Simulation summary

SiF3I adsorbed on Si-terminated IrSi(011) (axes b < a < c); rev-vdW-DF2; F-Si bond length within the adsorbate 1.58 Å; Si-I bond length within the adsorbate 2.42 Å
SiF3I adsorbed on Si-terminated PtSi(011) (axes b < a < c); rev-vdW-DF2; F-Si bond length within the adsorbate 1.58 Å; Si-I bond length within the adsorbate 2.40 Å
SiClF3 on Si-terminated TaSi2(10-12); rev-vdW-DF2; F-Si bond length within the adsorbate 1.58 Å; Si-Cl bond length within the adsorbate 2.01 Å
Si-terminated MoSi2(10-11) slab (hexagonal bulk structure) with SiCl3F adsorbed; rev-vdW-DF2; F-Si bond length within the adsorbate 1.59 Å; longest Si-Cl bond length within the adsorbate 2.04 Å
SiClF3 on Si-terminated CoSi2(111); rev-vdW-DF2; F-Si bond length within the adsorbate 1.58 Å; Si-Cl bond length within the adsorbate 2.01 Å
SiCl3F on Si-terminated NbSi2(10-12); rev-vdW-DF2; F-Si bond length within the adsorbate 1.59 Å; Si-Cl bond length within the adsorbate 2.03 Å
SiH3F on the Ni/Si-terminated (111) surface of NiSi; rev-vdW-DF2; F-Si bond length within the adsorbate 1.61 Å; longest Si-H bond length within the adsorbate 1.51 Å